Calculated properties

* Ba2PtBi5 (space group I4mm, No. 107): r2SCAN+rVV10 worst-axis ρ_0λ 35.6 ×10⁻¹⁶ Ω m²
* Y4Au9Al13 (space group P-6m2, No. 187): r2SCAN incompressibility 116 GPa